Ga4PbSi [R3m], Sn substituting for Ga (site 3 of 4), 25% Sn by GGA-PBEsol → lattice constant a 3.771 Å, lattice constant c 32.34 Å, mean distance from the doped site to its 7 nearest neighbours 3.139 Å, change in volume per atom 6.530 %
Ti3Nb2CN4 [Cm, monoclinic] by r²SCAN → lattice constant a 10.14 Å, lattice constant b 3.061 Å, lattice constant c 7.518 Å
AlN [F-43m] by GGA-PBE → lattice constant a 4.406 Å, density 3.183 g/cm³, mean distance to the nearest neighbour 1.908 Å, mean distance from Al to its 4 nearest neighbours 1.908 Å [lab value: a = 4.37 Å (zincblende); AlN (2H, P63mc): density 3.26 g/cm³]
GeSi4C5 [P3m1], Sb substituting for Ge, 1 in 4 by GGA-PBEsol → lattice constant a 3.125 Å, lattice constant c 12.77 Å, mean distance from the doped site to its 4 nearest neighbours 2.059 Å, change in volume per atom 1.527 %